Simulation summary

Task: estimate the GGA-PBEsol result for TiSiC$_2$ [P6$_3$mc] (+1.5% axial strain along [11$\bar{2}$0] at fixed cross-section).
Answer: hole mass (harmonic mean over directions) 1.528 m_e

Q: What does GGA-PBEsol give for BaCaBiBr [R$\bar{3}$m] (-1.5% [1$\bar{1}$00] uniaxial strain) (remark: doubtful)?
A: The mean electron mass is 0.65 m_e.

Q: What does SOGGA give for Sc$_2$Mn$_3$Fe [P6$_3$/mmc]?
A: The density of states within about 0.4 eV of the Fermi level is 1.119 states/eV per atom, the spin polarisation near the Fermi level is 3.35 % and the largest spin moment on one atom is 0.979 μB.

Q: What does MS0 give for Ru2CuAl6 [Immm] (on the lattice of Ag2CuAl6)?
A: The density of states within about 0.2 eV of the Fermi level is 0.486 states/eV per atom.